{"compound": "an As dangling bond (backed by two Ga and one In) with added OH near the interface of Al2O3 on In0.5Ga0.5As(110)", "system": "1.0 Å into the In0.5Ga0.5As from interface 2, the lower (110) face of In0.5Ga0.5As against Al2O3", "method": "r2SCAN", "remark": "one site in one model; one charge is only metastable; a lower structure may be missing; the passivant also bonds to other atoms; the same calculation in HSE06 missed its lab check", "Et − Ev (0/-1), In0.5Ga0.5As [eV]": 1.04, "Et − Ev (0/-2), In0.5Ga0.5As [eV]": 1.00, "Et − Ev (-1/-2), In0.5Ga0.5As [eV]": 0.96}